Calculated properties

gaseous InH, name: indium monohydride | binary-encounter-Bethe (BEB) theory on G0W0 levels//ωB97X-D3(BJ) (remark: not checked against measurements) | electron ionization (EI) cross-section peak energy 60 eV
an extra Mg atom in amorphous Nb2O5, charge +2, mean over cells | r²SCAN+rVV10 on r²SCAN geometries (remark: not checked against measurements; a learned potential made the glass) | Em (10 Å, from lowest-energy site) 1.64 eV
the reaction Si3H8* → SiH3SiH2SiH2* + H* on Si-terminated C54-TiSi2(111) precovered with 4.4 CH3CH(CH3)O per nm², 1.36 nm² cell | harmonic transition-state theory on rev-vdW-DF2 (remark: this method missed its lab check on clean surfaces' barriers; the surface itself rearranges; the layer rearranges into a lower form than its reference; an adsorbed state may be short-lived; it may split as it lands; the layer has a lower arrangement that the search missed; the saddle has no imaginary mode on a rigid slab; counts from the reactant's rearranged layer; the top may be too high, as its layer is in a higher form than the reactant's; the search may have missed a lower arrangement of the layer; the barrier may be too low, as DFT didn't follow the whole path) | log10 of the forward rate constant in s⁻¹ at 200 °C -11.3 | log10 of the forward rate constant in s⁻¹ at 300 °C -7.8 | log10 of the forward rate constant in s⁻¹ at 400 °C -5.3
RhSi [P2₁3], B20 structure, tensile strain along [111] with all other stress components zero | DFT (PBEsol) | true stress at 1% tensile strain 2.62 GPa | true stress at 2.5% tensile strain 6.22 GPa | true stress at 5% tensile strain 11.3 GPa | true stress at 7.5% tensile strain 15.4 GPa | true stress at 10% tensile strain 18.1 GPa | true stress at 12.5% tensile strain 19.7 GPa
the gas-phase protolysis Ti(OH)3I + H2O → Ti(OH)4 + HI | PBE0-D3(BJ)//ωB97X-D3(BJ) (remark: the same calculation in ωB97M-V missed its lab check on activation energies; the saddle lies below the separated products) | enthalpy of activation at 298 K (singlet pathway, from separated reactants) 5.9 kJ mol⁻¹
α-cristobalite SiO₂(101) with 2.4 OSi(CH3)3 nm⁻² and 2.4 OH nm⁻², reaction O-H* + WF6 → O-WF5* + HF (first ligand exchange), computational cell spanning 1.63 nm^2 | r²SCAN+rVV10 | product bond length r(W–O) for the newly formed bond 1.84 Å
amorphous GeSe, reaction Ge-Ge + H2O → Ge-OH + H-Ge of one molecule with one Ge-Ge bond, at one 2.56 Å bond picked as typical, with the attacked Ge bonded to 1 Se and 2 Ge, and the leaving Ge to 1 Se and 3 Ge at angles of 98°, 128° and 132° to the bond | rev-vdW-DF2 on r²SCAN+rVV10 geometries (remark: the same calculation in r2SCAN+rVV10 missed its lab check on reaction energies; a learned potential made the glass; the attacked bond doesn't fully break; includes a lasting rearrangement of the glass) | net reaction energy E_rxn (reference: molecule in vacuum and empty glass matrix, negative values favorable) 0.71 eV
bare Mo(110), ordered monolayer of the sulfonic acid C10H5F17O3S (R-SO3H → RSO3* + ½ H2, R = 1H,1H,2H,2H-perfluorodecyl), 2.86 molecules per nm², 1 per cell | optB88-vdW on rev-vdW-DF2 geometries (remark: not checked against measurements; noisy by about 0.05 eV) | φ (uncoated substrate) 4.84 eV
a-InGaZnO (In:Ga:Zn = 5:1:6), O atom (bonded to 2 In and 1 Zn at 1.93 to 2.13 Å), no defects, quench #5 | LAK on r²SCAN geometries (remark: such values missed their lab check; a learned potential made the glass) | nuclear quadrupole coupling constant C_Q of ¹⁷O 2.62 MHz
glassy GeSe₂, one H2 molecule, bottleneck geometry for a single cell: centre to nearest atom of the empty glass 2.29 Å, shortest guest–glass separation H···Se 2.49 Å | rev-vdW-DF2 on r²SCAN+rVV10 geometries (remark: not checked against measurements; a learned potential made the glass) | energy barrier for permeation from the gas phase to the highest saddle point on the most favourable path through the glass 0.36 eV | percolation barrier for diffusion through the glass, measured from the deepest site 0.49 eV
bare NiSi(010), in the setting Pnma, whose b is the shortest axis, surface Si atom (bonded to 4 Ni and Si, and to N of the adsorbate; 0.1 Å above the adsorbate-free surface's top heavy atom) beside intact adsorbed SiH2(NEt2)2, coverage 0.44 per nm² | r²SCAN ΔSCF on r²SCAN+rVV10 geometries (remark: its lab check passed, but had no case like this; the thin slab distorts; the surface is metastable, as it has a lower form) | Si 2p3/2 core-level binding energy relative to EF (calibrated against one experimental peak) 100.13 eV | binding energy offset of the silicon 2p3/2 photoemission peak from the substrate's own peak 0.57 eV | ΔBE_initial(Si 2p3/2) vs. substrate peak 0.55 eV | final-state component of the Si 2p3/2 CLS (referenced to the substrate line) 0.02 eV
gas-phase formation of GaClF₂ and SiF(CH₃)₃ from GaF₃ and SiCl(CH₃)₃ via ligand exchange | ωB97X-D3(BJ) | Ga–F interatomic distance for the bond that reacts in the first reactant 1.73 Å | Mayer bond order of the reacting Ga-F bond in the first reactant 1.06 | q(Ga) (Hirshfeld, reactant 1) 0.83 e | length of the reacting Si–Cl bond in the second reactant 2.08 Å | Mayer bond order of the reacting Si-Cl bond in the second reactant 1.09 | q(Si) (Hirshfeld, second reactant) 0.39 e
reaction Co(acac)2* → Co(CH3C(O)CHC(CH2)O)(acac)* + H* on Al/Co-terminated CoAl(110), acac: acetylacetonate | RPBE//rev-vdW-DF2 (remark: the program warned about an electronic state) | Ea,app (from the gas-phase reactant) 0.85 eV
HfCp2Cl2 adsorbed on hydroxylated monoclinic ZrO2(-111), with 4.5 bridging OH per nm², coverage 0.75 per nm², intact | rev-vdW-DF2//r²SCAN+rVV10 (remark: not checked against measurements; partly dissociated, with a bond stretched by over 18%; at best metastable, as a reacted form is lower in r2SCAN+rVV10; a bond of the surface opens) | electronic adsorption energy ΔE_ads, exothermic negative -1.33 eV
normal Ga-O bond in the near-interface region of SiO₂ on the polar faces of GaN, 0.0 Å into the GaN from interface 1, the Ga face, (0001), of GaN against SiO2, total charge 0, reaction: Ga-O + H2 → Ga-H + H-O | r²SCAN+rVV10 + transition-state theory with a kT/h prefactor (remark: one path at one site in one model; an end point may not be fully relaxed; not checked against measurements) | log10(kf/s⁻¹) with zero-point energy correction at 125 °C 10.9 | log10(kf/s⁻¹) with zero-point energy correction at 400 °C 12.0 | log10 kr (s⁻¹, ZPE-corrected, T = 125 °C) 2.2 | log10 kr (s⁻¹, ZPE-corrected, T = 400 °C) 6.8
rhombohedral Bi₂Te₃ [R-3m], Ti-for-Bi substitution | HSE06 hybrid DFT (remark: this method missed its lab check) | most positive stable charge state 1 e | lowest charge state that is stable 0.00 e
V at an Zr site in a-Zr₄₁Si₁₁N₄₈, site-averaged | r2SCAN meta-GGA (remark: not checked against measurements; a learned potential made the glass; sites were chosen for an easy hop of the host's atom) | vacancy binding energy, Eb, with a neighbouring Zr vacancy (positive if attractive) -0.20 eV | hopping barrier to a neighbouring vacant Zr site 1.51 eV | difference in vacancy-mediated diffusion activation energy from Zr self-diffusion, taken as barrier difference less vacancy binding energy -0.26 eV
RuO₂ [P4₂/mnm], interstitial C (Cᵢ) diffusion, highest saddle point along the three-dimensional migration path, C with 2 O in its first coordination shell | r2SCAN meta-GGA (remark: run without spin, though r2SCAN would give the crystal moments; rough, from a coarse k-mesh) | V_rel 12.0 Å³
the gas-phase ion-pair formation e⁻ + SeH(NiPr2) → Se(NiPr2)⁺ + H⁻ + e⁻ | B2GP-PLYP-D3(BJ)//ωB97X-D3(BJ) (remark: not checked against measurements) | 0 K thermochemical threshold energy 9.17 eV
a-InGaZnO (In:Ga:Zn = 4:1:1), O atom (bonded to 1 In, 1 Ga and 2 Zn; 3.20 Å from the defect) at an O vacancy holding one H (charge -1; as H on metal; the missing O was bonded to 2 In, 1 Ga and 1 Zn; nearest metals Zn at 2.0 Å, In at 2.2 Å, In at 2.3 Å, Ga at 2.5 Å and Ga at 3.3 Å) | r2SCAN meta-GGA (remark: such values missed their lab check; a learned potential made the glass; it may ionize in a larger cell; metals trap two of the electrons, and in HSE06 such forms are almost never as stable as charge +1; the sign means little, as η is near 1) | nuclear quadrupole coupling constant C_Q of ¹⁷O 2.37 MHz | ηQ 0.99
amorphous Ga-Zn oxide (Ga:Zn = 2:1), O atom (bonded to 3 Ga; 3.69 Å from the defect) (the higher in coupling of 2 such) at interstitial H (charge +1; as a hydroxyl; nearest metals Zn at 2.3 Å, Ga at 2.4 Å, Zn at 2.5 Å, Ga at 2.7 Å and Ga at 3.2 Å) | r2SCAN meta-GGA (remark: such values missed their lab check; a learned potential made the glass; includes a lasting rearrangement of the glass) | nuclear quadrupole coupling constant C_Q of ¹⁷O 5.64 MHz | ηQ 0.38
bixbyite Y₂O₃, defect pair of the H interstitial and the H interstitial, charge +1, spin 1/2, about C1 symmetry, nucleus: O with 4 Y at 2.26 to 2.33 Å and 1 H at 2.40 Å, 2.4 Å from the atom with the most spin | HSE06 hybrid DFT (remark: this charge is never the stable one) | integrated p spin density inside the atomic PAW sphere 0.061 electrons
surface reaction Si₂Cl₆* → SiCl₂SiCl₃* + Cl* over IrSi(011), Si-terminated, axes b < a < c, with a preadsorbed Si density of 7.6 per nm², periodic surface cell of 1.57 square nanometres | r²SCAN+rVV10//rev-vdW-DF2 (remark: the same calculation in rev-vdW-DF2 missed its lab check on clean surfaces' barriers) | activation barrier relative to the adsorbed reactant 0.23 eV | Ea,app (from the gas-phase reactant) -0.37 eV
rutile SnO₂, defect pair of an In-for-Sn substitution and the H interstitial, charge +1, spin 1/2, about C1 symmetry, nucleus: Sn with 6 O at 2.04 to 2.09 Å, 4.78 Å from the atom with the most spin | r²SCAN on HSE06 geometries (remark: the isotropic part lacks core polarization) | ¹¹⁹Sn isotropic hyperfine parameter 31.3 MHz | anisotropic ¹¹⁹Sn hyperfine coupling constant b (A∥ = a + 2b) -0.52 MHz
Ge(100)-p(2×2) (clean, buckled dimers), surface Ge atom (bonded to 3 Ge, and to O of the adsorbate; 0.6 Å below the adsorbate-free surface's top heavy atom; one of 2 alike) beside intact adsorbed O2, surface coverage 0.78 nm⁻² | PBEsol ΔSCF on r²SCAN+rVV10 geometries (remark: a 3p hole stands in for the 3d one; at best metastable, as a reacted form is lower) | binding energy Eb of the germanium 3d5/2 level with respect to the vacuum level of the surface without adsorbates (calibrated to one measured line) 33.91 eV | binding energy offset of the germanium 3d5/2 photoemission peak from the substrate's own peak 0.09 eV
adsorbate-free GaAs(110), reaction PH3(g) → PH2* + H* (dissociative adsorption; PH2 goes to the In atom and H to the As atom) at two bonded surface atoms (bare In and bare As), 1.35 nm² simulation cell | rev-vdW-DF2//r²SCAN+rVV10 (remark: r2SCAN+rVV10 missed its lab check on barriers; the adsorbed state is at another site) | ΔE‡ (from the adsorbed state) 1.47 eV
Hf(CH3O)(MeCp)2(CH3)(NH3) adsorbed on Hf/N-terminated HfN(100) | rev-vdW-DF2 | net Bader charge of the adsorbate -1.73 e | adsorption-induced work function shift Δφ for a surface area of 1.54 nm² per adsorbate -0.64 eV | highest harmonic vibrational frequency of the adsorbate 3443 cm-1
H-terminated diamond(111) surface, one H atom per outermost C atom, O atom (in ClMoO2; bonded to Mo; one of 2 alike) of the adsorbed product of the step C-H* + MoO2Cl2 → C-MoO2Cl* + HCl, surface coverage 1.14 nm⁻² | r²SCAN ΔSCF on r²SCAN+rVV10 geometries (remark: not checked against measurements; the product may have lower forms) | initial-state contribution to the O 1s core-level shift relative to O bonded to Mo in gas-phase MoO₂Cl₂ -1.32 eV
otherwise clean InAs(110), reaction C2H5* → H* + C2H4(g) (β-hydride elimination; the group's β H atom goes to a surface As atom that is three or more bonds from its site) at two bonded surface atoms (In-C2H5 and bare As), 1.57 nm² cell | RPBE//r²SCAN+rVV10 (remark: not checked against measurements; the initial surface has a lower form) | reaction energy including product desorption 0.54 eV | reaction energy to the adsorbed products, before desorption 0.64 eV
β-Si3N4(0001) with 6.0 NH2 and 6.0 NH per nm², Ni atom (in C3NiO3; bonded to 3 C, and to N of the surface) of the adsorbed product of the step Ni(CO)4 → Ni(CO)3* + CO, coverage 0.67 per nm² | HSE06 ΔSCF on r²SCAN+rVV10 geometries (remark: its lab check passed, but had no case like this; its calibration, in a metal, may not carry over; the product may have lower forms; less sure for a transition metal in a compound) | binding energy Eb of the nickel 2p3/2 level with respect to the vacuum level of the surface without adsorbates (calibrated to one measured line) 858.78 eV
HCOOH* dissociation to COOH* + H* on CH₂CHCH₂/Rh(111) with 3.0 CH₂CHCH₂ species/nm², periodic surface cell of 1.01 square nanometres | harmonic transition-state theory on r²SCAN+rVV10//rev-vdW-DF2 (remark: the same calculation in rev-vdW-DF2 missed its lab check on clean surfaces' barriers; the slab's lower magnetic state isn't used) | log10 of the forward rate constant in s⁻¹ at 200 °C 10.2 | log10 of the forward rate constant in s⁻¹ at 300 °C 10.7 | log10 of the forward rate constant in s⁻¹ at 400 °C 11.0
Cu3Sn [Pmmn], D0a structure, axes b < c < a, in shear on (001) along [010], other stresses relaxed | r2SCAN meta-GGA | normal strain εn across the shear plane at γ = 1.4% 0.0 % | normal strain εn across the shear plane at γ = 3.5% -0.1 % | normal strain εn across the shear plane at γ = 7% -0.2 % | normal strain εn across the shear plane at γ = 10.5% -0.3 % | normal strain εn across the shear plane at γ = 12.2% -0.5 % | normal strain εn across the shear plane at γ = 12.8% -0.7 %